Simulation summary

Crystal; System; Functional; Remark; Nuclear quadrupole coupling constant C_Q of ¹⁷O [MHz]; η (EFG)
low-density amorphous InGaZnO4 (5.53 g/cm³); O atom (bonded to 2 In and 1 Zn at 1.98 to 2.10 Å), quenched structure 7, no defects; DFT (r2SCAN); "such values missed their lab check; a learned potential made the glass"; 4.80; 0.60